{"formula": "MgHgBeS3", "sg": "Imm2", "case": "-4.5% equibiaxial strain in (001), other strain components zero", "xc": "DFT-HSE06", "calculated band gap [eV]": 2.76}